Calculated properties

Compound, Space group, Case, lab value, Theory, Remark, Result
Hf2Ti3N4, P-3m1, -, -, r2SCAN+DMFT at 600 K, -, "magnetic ions' share of the states at the poorer edge of the gap by DMFT, taken as 0 if there is no gap or a wide band sets it 0.00 %"
Pt2Mn5S12, I4_1/amd, -, -, r²SCAN, -, formation energy -0.70 eV/atom
antifluorite diberyllium carbide, -, -, "cohesive energy 5.12 eV per atom (cubic, atomization energy from thermochemical data at 298 K)", diffusion Monte Carlo on cohesion (with LDA's fixed nodes), -, cohesive energy by diffusion Monte Carlo 5.05 eV per atom
Li9Fe6V(PO4)8, Pm, -, -, r2SCAN+U, -, density 3.49 g/cm³; energy above competing phases 4 meV/atom
VSc2Te5, C2/m, -, -, r2SCAN+rVV10, the magnetic order is undecided, largest atomic moment 2.26 μB; magnetisation 0.11 T; size of the spin polarisation at Fermi level 88 %; lead of parallel spins over the best other order 0.0 meV per magnetic atom
V4LaBaAs4, P4/mmm, -, -, r²SCAN, -, largest atomic moment 1.46 μB; magnetisation 0.00 T; size of the spin polarisation at Fermi level 0.00 %; lead of parallel spins over the best other order -92 meV per magnetic atom
ZrRhAlO5, P-1, -, -, r²SCAN, -, formation energy -2.58 eV/atom
Be2CaAs2, P-3m1, (01-11) surface, -, r²SCAN, -, surface energy 0.47 J/m2